First-principles data

bare (111)-oriented iridium surface, surface Ir atom (bonded to 9 Ir, and to O of the adsorbate; 0.1 Å above the adsorbate-free surface's top heavy atom; one of 3 alike) beside reacted N2O (split into N2 (on Ir) and O (on Ir)), coverage 0.98 per nm²
functional: r²SCAN+rVV10
remark: other products may be lower
shortest bond length Ir-Ir: 2.67 Å
longest bond length Ir-Ir: 2.80 Å
bond length Ir-O (to the adsorbate): 2.04 Å